Compound, Symmetry, System, Method, Remark, ²⁹Si Fermi contact term [MHz], Anisotropic ²⁹Si hyperfine constant b (A∥ = a + 2b) [MHz]
silicon-I, -, "bismuth–platinum complex (BiSi–PtSi), charge 0, spin 1/2, about Cs symmetry, nucleus: Si with 3 Si at 2.34 Å and 1 Bi at 2.63 Å, 4.43 Å from the atom with the most spin", r2SCAN on HSE06 geometries, the ground state is unsure; the isotropic part lacks core polarization, -22.1, -7.89
4H-silicon carbide, -, "iridium at an interstitial site (Ir_i), 4H polytype, charge +2, spin 1/2, about Cs symmetry, nucleus: Si with 4 C at 1.77 to 2.05 Å and 1 Ir at 2.20 Å, 2.2 Å from the atom with the most spin, mean of 2 alike", PBEsol on HSE06 geometries, this charge is never the stable one; sensitive to the k-mesh; the isotropic part lacks core polarization, -3.45, -7.29
β-silicon nitride, -, "substitutional palladium on the silicon site (PdSi), charge -1, spin 3/2, about Cs symmetry, nucleus: Si with 4 N at 1.68 to 1.74 Å, 3.09 Å from the atom with the most spin", DD-PBE0 on HSE06 geometries, the ground state is unsure; the isotropic part lacks core polarization, 2.16, -0.43
sinoite (disilicon dinitride oxide), -, "substitutional chromium on the silicon site (CrSi), charge 0, spin 1, about C1 symmetry, nucleus: Si with 1 O at 1.62 Å and 3 N at 1.71 to 1.73 Å, 2.98 Å from the atom with the most spin, mean of 3 alike", PBEsol on HSE06 geometries, the isotropic part lacks core polarization, -13.5, -1.05
quartz (silica), P3221, "gallium–gallium complex (GaSi–GaSi), charge -1, spin 1/2, about C1 symmetry, nucleus: Si with 4 O at 1.59 to 1.62 Å, 3.99 Å from the atom with the most spin", PBEsol on HSE06 geometries, the isotropic part lacks core polarization, 3.40, -0.31
zincblende Si0.5Ge0.5, -, "substitutional palladium on the silicon site (PdSi), an ordered alloy, charge +1, spin 1/2, about C3v symmetry, nucleus: Si with 4 Ge at 2.40 Å, 10.02 Å from the atom with the most spin, mean of 3 alike", PBEsol on HSE06 geometries, "sensitive to the k-mesh; rough, as it's sensitive to the k-mesh; the isotropic part lacks core polarization", -3.49, -1.22